Simulation summary

According to PET-MAD-S 1.6 (machine-learned potential), Al4P3N (#160) (remark: without LO-TO splitting) has a highest-frequency Γ mode without LO–TO splitting of 704 cm^-1. At the DFT-HSE06 level, CuIn5 (#123) shows a theoretical band-gap energy of 0.00 eV.